[DFT-r2SCAN] Ba3InCl3F6 (P63/m), (10-10) surface, ending in Cl over Ba and 2 F: vertical relaxation of surface chlorine (negative towards the centre of the slab) = 0.07 Å
[r2SCAN+rVV10] ordered InAs0.25P0.75 (P-43m), excess electron self-trapped as a small polaron (remark: no self-trapped carrier was found): E_trap = 0.00 eV
[DFT-r2SCAN] Ag2AsOF5 (Imm2), (110) surface, ending in F over Ag, from the bulk band edges: ionization potential = 6.90 eV
[r2SCAN+U] GdSc0.5Ti0.5O3 (Pnma), random solid solution: mixing enthalpy = 4.6 meV atom⁻¹, interaction parameter Ω = 0.093 eV per shared site, total spin moment per atom = 1.30 μB/atom, theoretical density = 6.86 g/cm^3, excess volume relative to Vegard's law = 0.0 %